First-principles data

Calculations on the point defect Ne_i in MgBeAl3BO8 [#31] with the study of a defect (r²SCAN, against HSE06's band edges) yield a ΔE_f of the defect at midgap under optimal growth conditions for its formation of 3.28 eV and an energy to form the interstitial from its elemental reservoir at a mid-gap Fermi level of 3.28 eV. Calculations on Cs2Ni5Al2O6(AsO4)2 [#2] with r²SCAN+U+rVV10 yield a G of 41 GPa and an elastic modulus of 105 GPa. With r²SCAN+rVV10, we obtain for Cs4RbTh10Ga24 [#25] (remark: the magnetic order is undecided) a net magnetization of 0.02 μ_B/atom. Calculations on V5Ge3 [P63/mcm] with r²SCAN yield a calculated density of 6.85 g cm⁻³, an energy relative to competing phases of 39 meV atom⁻¹, a cohesive energy of 4.76 eV/atom and a total DOS at the Fermi energy of 0.69 per eV per atom.